Simulation summary

r2SCAN meta-GGA predicts that Hf₄C₃O in No. 221 has a mean atomic volume of 12 A^3/atom. r2SCAN meta-GGA predicts that Hf₆Ni₇Ga₁₆ in No. 225 has a crystal density of 10.12 g/cc, a formation energy ΔEcp relative to the most competing phases of 42 meV per atom, a cohesive energy per atom of 4.49 eV atom⁻¹ and an electronic density of states at the Fermi level N(EF) of 0.30 per eV per atom. r2SCAN+rVV10 gives BiIn₃Se₆ in No. 12 a magnetization M of 0.0 μB per atom. r2SCAN+rVV10 predicts that the (0001) surface plane of Na₃LiBe₄Sb₄ in No. 164 (differently terminated) (remark: may be polar) has an E_surf of 0.8 J/m2. r2SCAN+rVV10 gives Tl₃ScIn₂Se₆ in No. 12 a mean atomic volume of 26 A^3/atom. r2SCAN meta-GGA gives Ca₂Cu₂Si in No. 139 a crystal density of 3.80 g/cc, a formation energy ΔEcp relative to the most competing phases of 252 meV per atom, a cohesive energy per atom of 3.42 eV atom⁻¹ and an electronic density of states at the Fermi level N(EF) of 0.32 per eV per atom. r2SCAN+rVV10 gives VS in No. 132 a maximum atomic magnetic moment μ_max of 2.36 μ_B, a net magnetization of 0.00 T and an energy gain of the FM state over the most stable alternative spin configuration of -199 meV per magnetic atom. r2SCAN+rVV10 predicts that ZnBe₂S₃ in No. 36 has a magnetization M of 0.0 μB per atom. r2SCAN meta-GGA predicts that Y₂PtSb₂ in No. 160 has a mean atomic volume of 27 A^3/atom. BEEF-vdW gives pyrochlore-type Sr₂Bi₂O₇ a mean atomic volume of 16 A^3/atom. r2SCAN+U predicts that Au₄MoO₅ in No. 82 has a crystal density of 8.51 g/cc and a formation energy ΔEcp relative to the most competing phases of 164 meV per atom. r2SCAN meta-GGA gives MgHf₅TiTaN₁₀ in No. 8 a ΔHf of -1.7 eV atom⁻¹.